Calculated properties

Al₄Ir₅Hf(110) (space group P4/mmm, #123), film thickness 6.3 Å; HSE06; work function 4.87 eV
AlGa₂MgCa, film, in (100) orientation,, with a thickness of about 11 Å; HSE06; work function 3.94 eV
GaZn₂CaSi, film, in (100) orientation,, approximately 8 Å thick, indexed in the ordered unit cell, with Sr on the outermost Ca sites; r²SCAN; work function 3.67 eV
Zr3S (space group Cmcm), (010) surface, 5.0 Å film; r²SCAN; work function 3.89 eV
Pd₃Zr(100) (space group I4/mmm, #139), film thickness 4.0 Å; HSE06; work function 4.32 eV
AlLa₂Si(010) (space group Pmc2₁, #26), film thickness 18.2 Å; PBEsol; work function 3.41 eV
Eu2RuH6 (space group Fm-3m), (110) surface, 10.4 Å film; PBEsol; work function 2.64 eV
Ir₃Mo(0001) (space group P6₃/mmc, #194), film thickness 6.6 Å; r²SCAN; work function 5.40 eV